{"compound": "Fr₃NaMn₂Cl₈", "space_group": "P3̄m1, #164", "method": "r2SCAN+U+rVV10", "formation energy [eV per atom]": -1.97}